clean (100)-oriented MgO surface, Si atom (bonded to 2 N and 2 C) of intact adsorbed SiMe2(NMe2)2, θ = 0.71 nm⁻²
functional: r2SCAN+rVV10
d(Si–N): 1.78 Å
min. Si-C bond distance: 1.86 Å
distance from Si to its farthest bonded C neighbor: 1.88 Å
z − z(top heavy atom of the adsorbate-free surface): 3.3 Å